First-principles data

With DFT (PBEsol), we obtain for MgPb4Se2S3 (Imm2, No. 44) (remark: doubtful: the cell and its end members may not have kept one structure) an excess enthalpy over a mechanical mixture of Immm MgPb4S5 and Immm MgPb4Se5 of 6.715 meV per atom.